DFT results

We ran LAK on r2SCAN geometries on an O atom (bonded to 1 In and 2 Ga; 2.79 Å from the defect) at interstitial H (charge -1; as a hydroxyl; nearest metals Zn at 2.5 Å, In at 2.6 Å, Ga at 2.6 Å, Zn at 2.6 Å and Zn at 2.7 Å) in amorphous In-Ga-Zn oxide (In:Ga:Zn = 2:1:2) (remark: such values missed their lab check; a learned potential made the glass; it may ionize in a larger cell; metals trap two of the electrons, and in HSE06 such forms are almost never as stable as charge +1) and found that its ¹⁷O NMR quadrupolar coupling parameter C_Q is 5.07 MHz.